First-principles data

monoclinic Zn₂Si₃O₈ [#12], gallium-on-zinc substitution (GaZn), 1 out of 6; r2SCAN+D3(BJ)-ATM; substitution energy: 1.85 eV
monoclinic CdHgTe₂ [#6], indium-on-mercury substitution (InHg) (site 1 of 3), 1 out of 6; r2SCAN+SOC (remark: doubtful: it includes the strain energy of another functional's geometry); substitution energy: 0.09 eV
LiNbO3-type ZnTiO3 [R3c], Mo substituting for Ti, 1 in 8; DFT (PBEsol); substitution energy: 4.45 eV
HfGeO4 [P4/nbm], Y substituting for Hf, 1 in 8; DFT-LDA (remark: doubtful: it includes the strain energy of another functional's geometry); substitution energy: 2.26 eV
HfTi5N5 [C2/m], Zr substituting for Hf, 1 in 4; MACE-MPA-0 (machine-learned potential); substitution energy: 0.50 eV
magnesium metasilicate post-perovskite [#63], hafnium-on-magnesium substitution (HfMg), 1 out of 12; SevenNet-0+D3(BJ) (machine-learned potential); substitution energy: -0.51 eV
monoclinic Ba₂BiSbO₆, zinc-on-bismuth substitution (ZnBi), 1 out of 4; PET-OMat-S (machine-learned potential); substitution energy: 0.44 eV
monoclinic BaGe₆ [#11], cesium-on-barium substitution (CsBa), 1 out of 4; DFT (PBEsol); substitution energy: 1.44 eV